We ran r2SCAN on HSE06 geometries on the Sr–Ta complex ($\mathrm{Sr_{Zr}}$–$\mathrm{Ta_{Zr}}$) in baddeleyite (ZrO$_2$) (charge -2, spin 1/2, about C1 symmetry, nucleus: O with 3 Zr at 2.07 to 2.36 Å and 1 Ta at 2.27 Å, 2.27 Å from the atom with the most spin) (remark: the sign means little, as η is near 1) and found that its quadrupole coupling eQVzz/h of ¹⁷O is -1.29 MHz. We ran r2SCAN on an Al vacancy near the interface of Al2O3 on Al0.25Ga0.75N(0001) (4.1 Å into the Al0.25Ga0.75N from interface 2, the N face, (000-1), of Al0.25Ga0.75N against Al2O3, at a site bonded to 4 N) (remark: one site in one model; one charge is only metastable; the defect moves or rebonds away from this site; not converged with the cell's size; the same calculation in HSE06 missed its lab check) and found that its transition level above valence band of Al0.25Ga0.75N (+4/+3) is -0.27 eV.